DFT results

At the r2SCAN+rVV10 level, the reaction Ru(tmm)(CO)3 → Ru(tmm)(CO)2* + CO* (Ru(tmm)(CO)3 = tricarbonyl(trimethylenemethane)ruthenium) at a full inhibitor layer of imidazole (bound by imidazole → C3H3N2* + ½ H2; 4.4 per nm²), less one molecule per cell, on bare Ru(0001) (1.57 nm² cell) (remark: the inhibitors move aside, over an unknown barrier) shows a shorter reacting Ru-C distance at the transition state of 1.97 Å, a longer forming-or-breaking Ru-C distance at the TS of 2.81 Å and a r‡(Ru–Ru) of the reacting pair of 2.79 Å.